Calculated properties

According to RPBE//rev-vdW-DF2, Al(CH3CH(CH2)CH3)3 adsorbed on Al-terminated θ-CuAl2(001) precovered with 7.1 Cl per nm² (1.83 nm² surface supercell) (remark: the same calculation in rev-vdW-DF2 missed its lab check on clean surfaces; the surface itself rearranges; it may split as it lands) has an adsorption energy (negative if bound) of 0.58 eV. At the rev-vdW-DF2 level, CO adsorbed on the bare (10-10) facet of Ru (molecular adsorption, coverage 1.09 nm⁻²) (remark: the same calculation in r2SCAN+rVV10 missed its lab check) shows an adsorption energy (negative if bound) of -2.14 eV. At the rev-vdW-DF2 level, (CH₃)₂NNH₂ on Cl-precovered Mo(110) (8.0 Cl/nm²) (1.12 nm² surface supercell) (remark: this method missed its lab check on clean surfaces; the layer rearranges into a higher form than its reference, and a lower one may exist) shows an adsorption energy (negative if bound) of -0.46 eV and a change in adsorption energy from the clean surface (positive if weaker) of 1.32 eV. At the r2SCAN+rVV10//rev-vdW-DF2 level, HCHO adsorbed on Rh(111) already carrying 3.0 PF₃ adsorbates per square nanometre (1.01 nm² surface supercell) (remark: the same calculation in rev-vdW-DF2 missed its lab check on clean surfaces; the slab's lower magnetic state isn't used) shows an adsorption energy (negative if bound) of -1.42 eV and a change in adsorption energy from the clean surface (positive if weaker) of -0.02 eV. According to r2SCAN+rVV10//rev-vdW-DF2, Ni(CH₂CHCH₂)₂ on Ni/Si-terminated NiSi(111) with 2.6 preadsorbed H atoms/nm² (1.16 nm² surface supercell) (remark: the same calculation in rev-vdW-DF2 missed its lab check on clean surfaces; the layer rearranges into a higher form than its reference, and a lower one may exist) has an adsorption energy (negative if bound) of -2.58 eV and a change in adsorption energy from the clean surface (positive if weaker) of 0.98 eV. According to RPBE-D3//r2SCAN+rVV10, Ta(NtBu)(NEt2)3 adsorbed on Si(100)-(2×1), with one F on each dimer atom (molecular adsorption, coverage 0.42 nm⁻²) (remark: not checked against measurements; at best metastable, as a reacted form is lower in r2SCAN+rVV10) has an adsorption energy (negative if bound) of -0.47 eV. At the r2SCAN+rVV10 level, HNMe2 adsorbed on Ge(100)-(2×1), with one SH and one H on each dimer, and every SH on the same side of the row (molecular adsorption, coverage 0.78 nm⁻²) (remark: not checked against measurements; at best metastable, as a reacted form is lower in r2SCAN+rVV10) shows an adsorption energy (negative if bound) of -0.43 eV. At the ωB97M-V//r2SCAN+rVV10 level, SiF₄/In₀.₅Ga₀.₅As(110), clean surface (molecular adsorption, coverage 0.69 nm⁻²) (remark: the same calculation in r2SCAN+rVV10 missed its lab check; the alloy is an ordered stand-in) shows an adsorption energy (negative if bound) of -0.44 eV. At the RPBE//rev-vdW-DF2 level, tmeda adsorbed on Si-terminated NiSi2(111) precovered with 15.6 Ni per nm² (1.15 nm² cell, tmeda: tetramethylethylenediamine) (remark: the same calculation in rev-vdW-DF2 missed its lab check on clean surfaces) shows an adsorption energy (negative if bound) of -0.38 eV and a change in adsorption energy from the clean surface (positive if weaker) of -0.55 eV. At the ωB97M-V//r2SCAN+rVV10 level, Zr(NMe2)4 adsorbed on bare wurtzite ZnO(10-10) (molecular adsorption, coverage 0.54 nm⁻²) (remark: not checked against measurements) shows an adsorption energy (negative if bound) of -4.32 eV. According to optB88-vdW//rev-vdW-DF2, Al(CH₃)₂Cl/Al-terminated Al₃Ta(110) with an I precoverage of 5.7 nm⁻² (1.4 nm² surface supercell) (remark: the same calculation in rev-vdW-DF2 missed its lab check on clean surfaces) has an adsorption energy (negative if bound) of -1.15 eV. At the rev-vdW-DF2 level, Ir(111) precovered with 5.6 CO/nm² and bearing adsorbed Ir(C₂H₄)₂(acac) (1.61 nm² cell, acac: acetylacetonate) (remark: this method missed its lab check on clean surfaces) shows an adsorption energy (negative if bound) of -1.61 eV.